the reaction CH2NH2* → CH2* + NH2* on Al-terminated D023-ZrAl3(110); r2SCAN+rVV10//rev-vdW-DF2 (remark: not checked against measurements); ΔE_rxn (species adsorbed separately) -1.31 eV
fourth transition state in the aqueous cleavage of the Ge-O bond of Ge(OH)F2-OSiH3 (a cluster model of SiGe's oxide) by H2O2 (keeping its O-O bond), 3 further explicit waters, etchant at 1 mol/L, associative path; at this point: H transfer; ωB97M-V/SMD//B3LYP-D4; Ge(central)–O(leaving) Wiberg index 0.47; IAO atomic charge at the Ge centre 1.76 e; IAO charge q(O) of the leaving atom -0.88 e
HfO2 (hafnium oxide), O primary knock-on atom (PKA), monoclinic baddeleyite, a < b < c, β = 99°, PKA coordinated by 3 Hf, 192-atom supercell at 0 K, recoil direction about 3° from [001] and 69° from the direction to a bonded neighbor, impact parameter 1.0 Å to the O atom 2.6 Å ahead; r2SCAN molecular dynamics (remark: may be off, as a trajectory didn't conserve energy well); peak displacement of the struck atom (24.8 eV recoil) 4.80 angstrom
Al2O3 (amorphous, 7.2 surface F per nm²), O atom (bonded to H and O; donating an H bond to F) of intact adsorbed H2O2, coverage = 0.90/nm2; PBEsol ΔSCF on r2SCAN+rVV10 geometries (remark: its lab check passed, but had no case like this; one small patch, and a learned potential made the glass; the surface is metastable, as it has a lower form; a bond of the surface opens; less sure, as electrons probably drifted into a level that the hole pulls down); O 1s core-level binding energy (CLBE, from the surface's pre-adsorption vacuum level, aligned to one measured peak) 541.00 eV; O 1s chemical shift referenced to the substrate's own O 1s line 3.26 eV
diamond cubic Si, substitutional antimony adjacent to substitutional tellurium, charge 0, spin 1/2, about C3v symmetry, nucleus: Si with 3 Si at 2.33 to 2.34 Å and 1 Te at 2.57 Å, with the most spin, mean of 3 alike; PBEsol on HSE06 geometries (remark: the cell is far too small for this state; the isotropic part lacks core polarization); ²⁹Si Fermi contact term -7.53 MHz; ²⁹Si dipolar hyperfine coupling T (A∥ = a_iso + 2T) -7.67 MHz
amorphous gallium zinc oxide with an atomic Ga:Zn ratio of 2:1, Ga atom (bonded to 4 O; to 5 O without the defect; 2.47 Å from the defect) at an O vacancy holding one H (charge +1; as H on metal; the missing O was bonded to 2 Ga and 1 Zn; nearest metals Zn at 1.9 Å, Ga at 2.0 Å, Ga at 2.5 Å, Ga at 3.1 Å and Ga at 3.2 Å); r2SCAN meta-GGA (remark: not checked against measurements; a learned potential made the glass; without the cell's charged background, about 0.2 eV higher per unit of positive charge; with the core hole its sign may differ); Ga 1s XPS binding energy shift (initial-state approximation) referenced to the mean of all Ga sites in the defect-free film 0.65 eV; initial-state ΔBE(Ga 1s) vs. the same atom without the defect 0.39 eV
Si0.5Ge0.5(100) with OH at each dimer's Si site and H at its Ge site, arranged on alternate sides of the dimer row, band of the symmetric Si-C stretch of CH3 bonded to Si (mixed with the symmetric Si-O stretch of O bonded to two Si; the higher in wavenumber of 2 such; one mode per cell) at the reacting site after the step O-H* + SiMe3(NMe2) → O-SiMe3* + HNMe2, slab model with a cell area of 1.2 nm²; rev-vdW-DF2 (remark: not checked against measurements; one random arrangement of the alloy; the product may have lower forms); infrared intensity per cell for polarization perpendicular to the surface 0.1 km/mol
the reaction HI* + O* → OH* + I* on Al/Cu-terminated θ-CuAl2(101); rev-vdW-DF2 (remark: this method missed its lab check); activation energy relative to the separately adsorbed reactants 0.10 eV
(101) surface of α-cristobalite SiO2 with 4.9 Q³ silanols/nm², band of the O-H stretch of OH bonded to Si (one mode per cell) at the reacting site before the step O-SiMe3* + GaMe3 → O-GaMe2* + SiMe4 (earlier: SiMe3(NMe2) binds at O-H and loses NMe2 as HNMe2), slab model with a cell area of 1.6 nm²; rev-vdW-DF2 (remark: not checked against measurements); infrared intensity per cell for polarization perpendicular to the surface 29 km/mol
tetragonal P42/nmc Hf0.5Zr0.5O2 with Ge and Ti substituting 6.25% and 6.25% of the cations, respectively, fully relaxed, single Hf14Zr14Ge2Ti2O64 SQS; HSE06 on r2SCAN+rVV10 geometries (remark: the same calculation in r2SCAN+rVV10 missed its lab check); energy above the polar orthorhombic phase (Pca2_1) -3.7 meV per formula unit
the reaction Mo(C6H6)2* → Mo(cyclo[CCHCHCHCHCH])(C6H6)* + H* on Mo(110) precovered with 9.1 CO per nm², 1.75 nm² cell; harmonic transition-state theory on r2SCAN+rVV10//rev-vdW-DF2 (remark: the same calculation in rev-vdW-DF2 missed its lab check on clean surfaces' barriers; the barrier may be too low, as DFT didn't follow the whole path; any barrier to entering the layer is left out; DFT didn't follow the whole path; may be too fast, as any rise to the separated fragments isn't counted); log10 of the reactive uptake coefficient at 300 °C, excluding site blocking by the layer 0.0
Cu (Fm-3m), free-standing 1.14 nm thick (110) film, 9 atomic layers, with 5.5 H atoms/nm² adsorbed in an ordered layer on the top face, 300 K, current along [1-10]; PBEsol on rescaled r2SCAN geometries (remark: not checked against measurements); ballistic electrical conductance per unit width with a rigid -0.2 eV shift of the Fermi level 9.73 G₀/nm; ballistic electrical conductance per unit width with a rigid -0.1 eV shift of the Fermi level 11.1 G₀/nm; ballistic electrical conductance per unit width with a rigid +0.1 eV shift of the Fermi level 10.5 G₀/nm; ballistic electrical conductance per unit width with a rigid +0.2 eV shift of the Fermi level 10.3 G₀/nm
C-type O3Sc2, lanthanum incorporated on the scandium sublattice adjacent to a scandium vacancy, in the lowest-lying minimum on its diffusion path; r2SCAN meta-GGA (remark: a rival form or path lies close; not checked against measurements); ΔV_rel (q = -3, EF = EV) 23.8 Å^3; relaxation volume of the defect with charge -3, electron chemical potential at the CBM 19.8 Å^3
wurtzite AlN with 8.33% Ca and 8.33% Hf on the cation sublattice, (0001) thin film, in-plane biaxial strain -2%, one Al40Ca4Hf4N48 quasirandom supercell, homogeneous ferroelectric switching along the path through the planar h-BN-like configuration; r2SCAN+rVV10; volume per cation site (TS) 20.04 Å^3; c/a at the transition state 1.497; calculated E_gap (at the transition state) 2.42 eV
the third intermediate in the aqueous cleavage of the Si-N bond of Si(CH3)(NH2)2-NHSiH3 (a cluster model of SiCN) by water (helped by NH3), 3 further explicit waters, etchant at 1 mol/L, associative path; at this point: adduct; B3LYP-D4/C-PCM; internuclear distance of the scissile Si–N bond to the leaving group 2.008 angstrom; new Si–O bond length 1.666 angstrom; entering group–reaction centre–leaving group bond angle 85 deg
N replacing O near the interface between an Al2O3 overlayer and Al0.25Ga0.75N(0001), 2.8 Å inside the a-Al2O3 layer, measured from interface 1 with the Ga-face (0001) of Al0.25Ga0.75N, site bonded to 4 Al atoms; HSE06 hybrid DFT (remark: one site in one model; a metastable level; this method missed its lab check); ε(0/-1) − E_VBM, Al0.25Ga0.75N 0.89 eV; (0/-1) charge transition level below the CBM of Al0.25Ga0.75N 2.83 eV; thermodynamic charge-state transition energy (0/-1) measured from the valence band top of amorphous Al2O3 1.33 eV; (0/-1) charge transition level below the CBM of amorphous Al2O3 4.11 eV
amorphous Ga-Zn oxide (Ga:Zn = 1:1), Ga atom (with a share of the trapped electrons; neighbours O at 1.86, 1.87 and 1.89 Å; nearest metal Ga at 2.58 Å; 2.88 Å from the defect) at interstitial H (charge -1; as a hydroxyl; nearest metals Zn at 2.6 Å, Ga at 2.6 Å, Zn at 2.7 Å, Zn at 2.8 Å and Ga at 2.9 Å); HSE06 ΔSCF on r2SCAN geometries (remark: not checked against measurements; a learned potential made the glass; metals trap two of the electrons; without the cell's charged background, about 0.2 eV higher per unit of positive charge); XPS chemical shift ΔEb of the Ga 2p level relative to its mean in the defect-free film -0.50 eV
O vacancy with added S near the amorphous HfO2/amorphous In2O3 interface, 2.4 Å into the a-In2O3 from interface 1; r2SCAN meta-GGA (remark: one site in one model; one charge is only metastable; the glass itself may hold the carrier; the passivant doesn't stay bonded at the defect; a nearby site is lower; a lower state of another sort isn't counted; includes a wider rearrangement of the stack; the same calculation in HSE06 missed its lab check); thermodynamic charge-state transition energy (+6/+5) measured from the valence band top of amorphous In2O3 1.70 eV; thermodynamic charge-state transition energy (+6/+4) measured from the valence band top of amorphous In2O3 1.16 eV
F at the coincidence boundary between Cu (111) and 3C-SiC (-1-1-1) terminated by C, 1 solute per 0.72 nm², 13:9 surface unit cell match, twist angle 13.9°, SiC strain -1.4% and -1.4%; r2SCAN meta-GGA (remark: this method missed its lab check; an idealized interface, with no sites tried inside the SiC); ΔW_sep per solute atom (Rice-Wang), solute on the Cu fracture surface, negative for embrittlement -1.84 eV; solute-induced change in work of separation, with the solute on the Cu side after fracture -0.41 J/m^2
RuSi (ruthenium silicide) (Pm-3m, #221), vacancy-mediated yttrium diffusion, Ru-site species + V_Ru pair, chemical-potential range cut off by elemental precipitation or spontaneous vacancies, stability against other compounds not imposed; r2SCAN meta-GGA (remark: this method missed its lab check; may not be converged with the cell's size; an upper bound; diffusion in real samples may be far faster); activation energy of diffusion with equilibrium vacancies, Ru-rich 3.47 eV; activation energy of diffusion with equilibrium vacancies, Si-rich 3.20 eV
monoclinic HfO2(001) on amorphous SiO2, Si atom (bonded to 5 O at 1.66 to 1.80 Å; 2.6 Å from the defect's centre; 0.5 Å into the amorphous SiO2 from the interface) at an O vacancy (charge +2; 2.0 Å into the amorphous SiO2 from the interface) in a stack; PBEsol ΔSCF on HSE06 geometries (remark: atoms' shifts narrowly missed their lab check; one small model of the interface; atoms move off their sites; the frozen core made Si's shifts 12% too large in test molecules); ΔBE (Si 2p, same atom, with defect minus without) 0.54 eV; initial-state term of ΔEB(Si 2p) relative to the same atom in the defect-free model 0.84 eV; core-hole screening contribution to the Si 2p shift with respect to the same atom in the absence of the defect -0.30 eV
tetragonal (P42/nmc) Hf0.75Zr0.25O2 doped with 6.25 at.% Ti (cation basis), fully relaxed, single Hf23Zr7Ti2O64 SQS; HSE06 hybrid DFT (remark: not checked against measurements; the tetragonal cell is distorted, and is tetragonal only on average); calculated E_gap (counting any defect levels) 5.26 eV
the aqueous oxidation of the Si-Si bond of Si(SiH3)3-SiH3 (a cluster model of silicon) by H2SO5, 3 further explicit waters, etchant at 1 mol/L, its parts already together, one-step oxidation; r2SCAN-D4/SMD//B3LYP-D4 (remark: this method missed its lab check; the change with temperature is unreliable; another saddle is lower in this method); common logarithm of the transition-state theory (TST) rate per bond per second with 1 molar pre-associated etchant at 80 °C -2.4; common logarithm of the transition-state theory (TST) rate per bond per second with 1 molar pre-associated etchant at 130 °C -1.7
tetragonal rutile O2Sn, nitrogen incorporated on the oxygen sublattice, total spin moment of 1 μB in the +4 charge state and 2 μB in the +3 charge state, with a metastable structure in the +3 charge state; HSE06 hybrid DFT (remark: it has rearranged away from the named sites; the same atoms are lower as another defect; one charge is never the lowest (negative U); such values missed their lab check); relaxation energy in charge state +4, from the equilibrium geometry of charge state +3 0.82 eV; electron–phonon coupling strength (Huang–Rhys factor) in charge state +4, from the geometry of charge state +3 26; effective phonon frequency ħΩ for charge state +4 in the +4/+3 configuration coordinate diagram 24 meV; effective phonon frequency ħΩ for charge state +3 in the +4/+3 configuration coordinate diagram 17 meV; emission FWHM at 0 K for hole capture in charge state +3 0.48 eV
amorphous gallium zinc oxide with an atomic Ga:Zn ratio of 1:5, O atom (bonded to 4 Zn; 3.64 Å from the defect) at an O vacancy (charge +2; the missing O was bonded to 1 Ga and 2 Zn; nearest metals Ga at 2.4 Å, Zn at 2.7 Å, Zn at 2.7 Å, Zn at 2.7 Å and Zn at 2.8 Å); LAK on r2SCAN geometries (remark: such values missed their lab check; a learned potential made the glass); ¹⁷O C_Q -1.42 MHz
bare (0001)-oriented Ru, band of the symmetric Mo-O stretch of O bonded to Mo and Ru (one mode per cell) at the reacting site before the step MoO2Cl* → MoO2* + Cl* (earlier: MoO2Cl2 dissociates at its bond to Cl), slab model with a cell area of 1.0 nm²; DFT (PBEsol); average length of the stretching bonds 1.782 angstrom
MgZn3Se4 (magnesium zinc selenide) (P-43m, #215), arsenic interstitial, alloy with ordered site occupancies, growth conditions best suited to forming the defect, μ_As − μ_As(elemental) = 0 eV; r2SCAN with HSE06 band edges (remark: a lower state may be missing; the guest may have taken a host atom's site; an unsure finite-size correction; not checked against measurements); E_form at the VBM (q = +3) 0.86 eV
TaN (tantalum nitride) (P-6m2, #187), (10-10) cleavage through a layer of substitutional S on N sites, WC-type structure, 2.95 S per nm² or 1 per 4 primitive surface cells, neutral cell, cleaved between planes 1.70 Å apart, N-terminated on one side and Ta-terminated on the other; r2SCAN meta-GGA (remark: r2SCAN probably overstates the clean faces' magnetism); rigid decohesion energy at an opening of 2.2 Å 5.444 J/m^2; ideal work of separation (rigid, fully separated) 5.617 J/m^2
the reaction CH3O* → HCHO* + H* on Al/Cu-terminated η2-CuAl(001) (axes b < c < a); RPBE//rev-vdW-DF2; energy barrier for the surface reaction from the adsorbed initial state 1.47 eV
isolated slab of 5 cation layers cleaved from bulk Fm-3m fluorite CeO2 parallel to (111), clean film held at -2% biaxial lattice strain; r2SCAN+rVV10 (remark: not checked against measurements); surface energy per unit area (mean of both faces, relative to the equally strained crystal) 0.95 J/m^2; energy relative to the bulk cubic (fluorite, Fm-3m) phase without strain 317.9 meV per cation; energy of the equally strained crystal that it was cut from relative to the bulk cubic (fluorite, Fm-3m) phase without strain 26.5 meV per cation; size of the vacuum-level shift from one face to the other 0.00 eV
amorphous Ga2O3, O atom (neighbours Ga at 1.81 Å (which has 4 O), Ga at 1.84 Å (4 O), Ga at 2.16 Å (5 O)), pristine, quenched model 7, 1 eV broadening, energies calibrated against the measured ZnO peak; r2SCAN with half a core hole (remark: such values missed their lab check; a learned potential made the glass); X-ray absorption onset E_onset at the O K edge (0.25 Mb criterion) 532.29 eV; E_centroid (O K-edge XAS, 528–548 eV) 539.41 eV; O K-edge NEXAFS peak position (1st of 4) 534.1 eV; energy position of oxygen K-edge XANES peak 2 of 4 537.0 eV; hν at O K-edge XAS peak 3 of 4 540.0 eV; O K-edge XANES peak energy (peak 4 of 4) 545.8 eV
GaAlSb2 (P-4m2), P on Ga's site, an ordered alloy, in the growth that favours it most, with chemical potentials relative to the elements of -0.98 eV for P and -0.41 eV for Ga; r2SCAN+rVV10 with HSE06 band edges (remark: not converged with the cell's size; not checked against measurements); E_form at the VBM (q = -1) 3.95 eV